{"compound": "H interstitial in 2:2:1 (In:Ga:Zn) amorphous In-Ga-Zn oxide", "system": "Fermi level at the conduction band minimum, against ½H2", "method": "HISS", "remark": "a learned potential made the glass; the activation energy is too high, to judge by measurements", "sample-to-sample standard deviation of the sum of the lowest formation energy and the long-range migration barrier, charge state +1 [eV]": 0.07}
{"compound": "H interstitial in 3:1:2 (In:Hf:Zn) amorphous In-Hf-Zn oxide", "system": "Fermi level at the conduction band minimum, against ½H2", "method": "HSE06", "remark": "a learned potential made the glass; the activation energy is too high, to judge by measurements on In-Ga-Zn oxides", "sample-to-sample standard deviation of the sum of the lowest formation energy and the long-range migration barrier, charge state +1 [eV]": 0.08}